First-principles data

| Formula | Case | Functional | Remark | Quadrupole coupling C_Q of ¹⁷O [MHz] |
|---|---|---|---|---|
| amorphous InGaZnO4 | O atom (bonded to 1 In, 1 Ga and 1 Zn; to 1 In, 2 Ga and 1 Zn without the defect; 1.29 Å from the defect) at an O vacancy (charge +2; the missing O was bonded to 2 In and 1 Zn; nearest metals In at 2.2 Å, Ga at 2.4 Å, Zn at 2.7 Å, Ga at 3.0 Å and In at 3.0 Å) | HSE06 on r²SCAN geometries | such values missed their lab check; a learned potential made the glass | 4.74 |